Computed values

Compound & Symmetry & System & Theory & Remark & Result \\
\hline
clean Ge(3 ML)/Si(001)-(2×1) & - & reaction SiH4(g) → SiH3* + H* (dissociative adsorption) at the two atoms of one dimer (bare Ge and bare Ge), 2.36 nm² supercell & r2SCAN+rVV10 & - & Si-Ge distance at the transition state (a bond that the reaction forms) 2.69 Å; H-Ge distance at the transition state (a bond that the reaction forms) 1.66 Å; Si-H distance at the transition state (a bond that the reaction breaks) 1.80 Å; lower bound on the transition state's imaginary frequency 285 cm-1 \\
GaMe3 adsorbed on α-cristobalite SiO2(101) with 4.9 Cl per nm² & - & coverage 0.61 per nm², intact & r2SCAN+rVV10 & at best metastable, as a reacted form is lower in r2SCAN+rVV10 & net Bader charge on the adsorbate 0.00 e; vacuum level shift on adsorption 0.04 eV \\
decomposition of surface-bound HCOOH to surface-bound COOH and H on Mo(110) with 6.2 coadsorbed O atoms per nm² & - & supercell area of 1.12 nm² & optB88-vdW//rev-vdW-DF2 & not checked against measurements & reaction energy (each species adsorbed separately) -0.36 eV \\
H$_{2}$(a) → 2 H(a) over Ir(211) predosed with F to 14.6 atoms/nm² & - & supercell area of 1.09 nm² & r2SCAN+rVV10//rev-vdW-DF2 & the same calculation in rev-vdW-DF2 missed its lab check on clean surfaces' barriers; the layer has a lower arrangement that the search missed; the layer rearranges into a higher form than its reference, and a lower one may exist; getting through the layer probably has a higher barrier; the top lies below the separated reactants or products & activation barrier from the adsorbed reactant -0.15 eV; energy of the transition state relative to the gas-phase reactant -0.21 eV \\
bare Ge(100), with buckled dimers (p(2×2)) & - & N atom (bonded to 2 C and Zr) of intact adsorbed ZrCp(NMe2)3, coverage 0.78 per nm² & r2SCAN ΔSCF on r2SCAN+rVV10 geometries & not checked against measurements & initial-state part of the N 1s shift (relative to N bonded to 2 C and Zr in gaseous ZrCp(NMe2)3, a mean over 3 such atoms) 2.84 eV \\
NiSi$_{2}$(111) surface reaction SiH$_{4}$* → SiH$_{3}$* + H* (Si-terminated slab, 15.6 at./nm² of preadsorbed Si) & - & supercell area of 1.15 nm² & harmonic transition-state theory on RPBE//rev-vdW-DF2 & the reactant is unbound in this method, so this means little & log10 of the forward rate constant in s⁻¹ (200 °C) 1.6; log10 of the forward rate constant in s⁻¹ (300 °C) 3.3; log10 of the forward rate constant in s⁻¹ (400 °C) 4.5 \\
non-crystalline InGaZnO$_{4}$ formed by cooling at 270 kelvin per picosecond & - & In atom (bonded to 5 O; to 6 O without the defect; 3.96 Å from the defect) at an O vacancy with one H 4.0 Å away (charge -1; as H on metal; the missing O was bonded to 2 In and 1 Ga; the metals nearest to the vacant site are Zn at 1.7 Å, In at 2.0 Å, In at 2.5 Å, Zn at 3.0 Å and Ga at 3.5 Å) & LAK on r2SCAN geometries & such values missed their lab check, which had only other elements; a learned potential made the glass; it may ionize in a larger cell; metals trap two of the electrons, and in HSE06 such forms are almost never as stable as charge +1 & quadrupole coupling C_Q of ¹¹⁵In -111 MHz \\
the reaction Rh(acac)(CO)2* → Rh(CH3C(O)CHC(CH2)O)(CO)2* + H* on Rh(211) precovered with 5.6 Al per nm² & - & 1.78 nm² cell, acac: acetylacetonate & harmonic transition-state theory on optB88-vdW//rev-vdW-DF2 & the same calculation in rev-vdW-DF2 missed its lab check on clean surfaces' barriers; may be too fast, as any rise to the separated fragments isn't counted & log10 of the reaction probability per collision from the gas (300 °C) 0.0 \\
indium zinc oxide (amorphous, 5 In per 1 Zn) & - & O atom (neighbours Zn at 1.97 Å (which has 4 O), In at 2.12 Å (6 O), In at 2.21 Å (6 O), In at 2.29 Å (3 O); 3.16 Å from the defect) at an O vacancy (charge 0; the missing O was bonded to 3 In; nearest metals In at 1.6 Å, In at 1.9 Å, In at 2.1 Å, In at 3.6 Å and In at 3.6 Å) & LAK ΔSCF on r2SCAN geometries & not checked against measurements; a learned potential made the glass & core-level O 1s binding-energy shift (relative to its element's mean in the defect-free film) 0.58 eV \\
silicon & P6$_{3}$/mmc, #194 & hexagonal-diamond structure, in tension along [0001], other stresses relaxed & DFT-r2SCAN & - & transverse strain (along [2-1-10], at 1% tensile strain) -0.1 %; transverse strain (along [2-1-10], at 2.5% tensile strain) -0.3 %; transverse strain (along [2-1-10], at 5% tensile strain) -0.6 %; transverse strain (along [2-1-10], at 7.5% tensile strain) -0.8 %; transverse strain (along [2-1-10], at 10% tensile strain) -1.0 %; transverse strain (along [2-1-10], at 12.5% tensile strain) -1.1 % \\
bare m-ZrO$_{2}$(001) & - & etch step Cl2(g) → Cl (on 1 O and 2 Zr) + Cl (on 1 Zr) (Cl2 breaking its Cl-Cl bond), cell area 1.07 nm² & HSE06-D3(BJ)//r2SCAN+rVV10 & not checked against measurements; the molecule's bond ends only stretched, and its full parting wasn't followed; the surface is metastable, as it has a lower form & reaction energy (from the separated reactants to the product) -0.98 eV \\
bare wurtzite ZnO(10-10) & - & C atom (in C2H6Ga; bonded to 3 H and Ga; one of 2 alike) of the adsorbed product of the step GaMe3 → GaMe2* + Me*, coverage 0.75 per nm² & PBEsol ΔSCF on r2SCAN+rVV10 geometries & its lab check passed, but had no case like this; the product may have lower forms & core-level C 1s binding energy (from the vacuum level of the adsorbate-free surface, calibrated to one measured line) 288.96 eV \\
H-terminated diamond(111) with a single H on every uppermost C atom & - & etch step (*C)3CH + H2O(g) → (*C)2CH(OH) + *CH (H2O breaking the C-C back bond), cell area 0.88 nm² & transition-state theory on RPBE//r2SCAN+rVV10 & r2SCAN+rVV10 missed its lab check on barriers & log10 of the rate of crossing the barrier in s⁻¹ (from the gas at 1 Torr, per free site, 25 °C) -110.6; log10 of the rate of crossing the barrier in s⁻¹ (from the gas at 1 Torr, per free site, 250 °C) -61.8; log10 of the rate of crossing the barrier in s⁻¹ (from the gas at 1 Torr, per free site, 600 °C) -35.8 \\
P42/nmc-phase Hf$_{0.5}$Zr$_{0.5}$O$_{2}$ whose cation sites are 6.25% Sr and whose O sites are 3.12% vacant, the vacancies compensating the dopant & - & lattice-matched to the polar phase's (001) plane under +2% biaxial strain, own minimum-energy orientation, cation disorder from a single Hf$_{15}$Zr$_{15}$Sr$_{2}$O$_{62}$ SQS & r2SCAN+rVV10 & the tetragonal cell is distorted, and is tetragonal only on average & effective coordination number of O 3.2; mean bond length of O 2.147 Å \\
one hydrogen atom incorporated in delta-phase Ni$_{2}$Si at the nickel lattice site 3.8 Å below the (100) surface terminated by nickel & - & axis setting b < a < c, H sits beside the vacancy centre, formation of the vacancy included & rev-vdW-DF2 & this method missed its lab check on pure metals; the clean slab may be magnetic & substitution energy (H taken from gaseous ½ H2, Ni returned to ferromagnetic solid Ni) 1.76 eV \\
4H-silicon carbide & P6$_{3}$mc, #186 & $\mathrm{Be_{Si}}$–$\mathrm{S_{C}}$ pair, lowest-energy structure taken separately for each charge & DFT-HSE06 & not checked against measurements & transition level above the valence band top at a hydrostatic volume change of -1.5% (+1/0) 0.081 eV; transition level above the valence band top at a hydrostatic volume change of +1.5% (+1/0) 0.107 eV; transition level above the valence band top at -2% biaxial strain in the (001) plane (+1/0) 0.055 eV; transition level above the valence band top at +2% biaxial strain in the (001) plane (+1/0) 0.013 eV; transition level above the valence band top at -1% strain under uniaxial stress along [100] in the most favourable orientation (+1/0) 0.051 eV; transition level above the valence band top at +1% strain under uniaxial stress along [100] in the most favourable orientation (+1/0) 0.077 eV \\